Q: What does r2SCAN+rVV10 give for BaCaIrGa [R3m]?
A: The reflection dip wavelength λ_dip is 570 nm and the R at the reflectance dip is 40 %.

Q: What does HSE06 give for La3NSe2 [C2/c]?
A: The calculated band-gap energy is 0.00 eV.